Calculated properties

With r2SCAN+rVV10, we obtain for RbFeSe2 in No. 15 a number of 4p electrons per rubidium atom in filled states of 6.0, a Rb 4p-band center vs. VBM (occupied states) of -10.86 eV, a number of 3d electrons per iron atom in filled states of 6.3, a Fe 3d-band center vs. VBM (occupied states) of -3.67 eV, a number of 4p electrons per selenium atom in filled states of 4.9 and a Se 4p-band center vs. VBM (occupied states) of -2.32 eV.

With r²SCAN, we obtain for Cu2ZnSnS4 in P-42c a number of 5p electrons per tin atom in filled states of 2.0, a number of 3p electrons per sulfur atom in filled states of 4.9 and a S 3p-band center vs. VBM (occupied states) of -4.19 eV.

With r²SCAN, we obtain for La8Zn2Sn in No. 12 a number of 5s electrons per tin atom in filled states of 1.4, a Sn 5s-band center vs. EF (occupied states) of -7.14 eV, a number of 5p electrons per tin atom in filled states of 2.8 and a Sn 5p-band center vs. EF (occupied states) of -1.95 eV.

Calculations on V3Co in No. 223 with r²SCAN yield a number of 3d electrons per vanadium atom in filled states of 4.0, a V 3d-band center vs. EF (occupied states) of -1.96 eV, a number of 3d electrons per cobalt atom in filled states of 7.8 and a Co 3d-band center vs. EF (occupied states) of -2.35 eV.

Calculations on MnS2O6F2 in No. 147 with r2SCAN+U+rVV10 yield a number of 2p electrons per fluorine atom in filled states of 5.4 and a F 2p-band center vs. VBM (occupied states) of -5.92 eV.

With r2SCAN+U, we obtain for ZnNiCrO(PO4)2 in No. 62 a number of 3p electrons per phosphorus atom in filled states of 1.0, a P 3p-band center vs. VBM (occupied states) of -6.13 eV, a number of 2p electrons per oxygen atom in filled states of 5.0 and an O 2p-band center vs. VBM (occupied states) of -3.89 eV.

Calculations on KHg(HF2)F4 in P-1 with r²SCAN yield a number of 2p electrons per fluorine atom in filled states of 5.6 and a F 2p-band center vs. VBM (occupied states) of -1.88 eV.

With r²SCAN, we obtain for Zr3NiAl2C in No. 227 a number of 2p electrons per carbon atom in filled states of 3.3 and a C 2p-band center vs. EF (occupied states) of -3.14 eV.

With r²SCAN, we obtain for In2Ge2O7 in Fd-3m a number of 4p electrons per germanium atom in filled states of 1.0, a Ge 4p-band center vs. VBM (occupied states) of -4.43 eV, a number of 2p electrons per oxygen atom in filled states of 5.0 and an O 2p-band center vs. VBM (occupied states) of -2.68 eV.

Calculations on YZrCu2 in No. 123 with r²SCAN yield a number of 4d electrons per yttrium atom in filled states of 2.3, an Y 4d-band center vs. EF (occupied states) of -2.02 eV, a number of 4d electrons per zirconium atom in filled states of 3.3, a Zr 4d-band center vs. EF (occupied states) of -2.14 eV, a number of 3d electrons per copper atom in filled states of 9.6 and a Cu 3d-band center vs. EF (occupied states) of -3.38 eV.

With r²SCAN, we obtain for MnPd5Sn in No. 123 a number of 3d electrons per manganese atom in filled states of 5.4, a Mn 3d-band center vs. EF (occupied states) of -2.91 eV, a number of 4d electrons per palladium atom in filled states of 9.4, a Pd 4d-band center vs. EF (occupied states) of -2.63 eV, a number of 5s electrons per tin atom in filled states of 1.4 and a Sn 5s-band center vs. EF (occupied states) of -7.78 eV.

Calculations on Ba3MgPt2O9 in No. 194 with r²SCAN yield a number of 5p electrons per barium atom in filled states of 5.9, a Ba 5p-band center vs. EF (occupied states) of -11.24 eV, a number of 5d electrons per platinum atom in filled states of 7.4, a Pt 5d-band center vs. EF (occupied states) of -4.70 eV, a number of 2p electrons per oxygen atom in filled states of 5.1 and an O 2p-band center vs. EF (occupied states) of -2.93 eV.

With r²SCAN, we obtain for Ba3V2O3S4 in P63 a number of 5p electrons per barium atom in filled states of 5.9, a Ba 5p-band center vs. VBM (occupied states) of -12.81 eV, a number of 3d electrons per vanadium atom in filled states of 3.3, a V 3d-band center vs. VBM (occupied states) of -3.51 eV, a number of 2p electrons per oxygen atom in filled states of 4.9 and an O 2p-band center vs. VBM (occupied states) of -4.56 eV.

With r²SCAN, we obtain for La2ScRh4P3 in No. 115 a number of 4d electrons per rhodium atom in filled states of 8.3, a Rh 4d-band center vs. EF (occupied states) of -3.10 eV, a number of 3p electrons per phosphorus atom in filled states of 3.6 and a P 3p-band center vs. EF (occupied states) of -4.41 eV.

With r²SCAN, we obtain for PbRu(PO4)2 in No. 12 a number of 3p electrons per phosphorus atom in filled states of 1.0, a P 3p-band center vs. VBM (occupied states) of -6.54 eV, a number of 2p electrons per oxygen atom in filled states of 5.0 and an O 2p-band center vs. VBM (occupied states) of -4.44 eV.

With r²SCAN, we obtain for Ti2NiC in No. 63 a number of 3d electrons per titanium atom in filled states of 2.8, a Ti 3d-band center vs. EF (occupied states) of -2.63 eV, a number of 3d electrons per nickel atom in filled states of 8.8, a Ni 3d-band center vs. EF (occupied states) of -2.65 eV, a number of 2p electrons per carbon atom in filled states of 3.4 and a C 2p-band center vs. EF (occupied states) of -3.28 eV.